Simulation summary

Compound	Space group	System	Method	Distance between the Ga-N neighbours that the load stretches most (at 0% tensile strain) [Å]	Distance between the Ga-N neighbours that the load stretches most (at 1% tensile strain) [Å]	Distance between the Ga-N neighbours that the load stretches most (at 2.5% tensile strain) [Å]	Distance between the Ga-N neighbours that the load stretches most (at 5% tensile strain) [Å]	Distance between the Ga-N neighbours that the load stretches most (at 7.5% tensile strain) [Å]	Distance between the Ga-N neighbours that the load stretches most (at 10% tensile strain) [Å]
GaN	P6₃mc	wurtzite, [0001] tension under constant 2 GPa hydrostatic tensile stress, other stress components relaxed, stress and strain relative to the hydrostatic state	DFT (r2SCAN)	1.962	1.973	1.992	2.029	2.072	2.130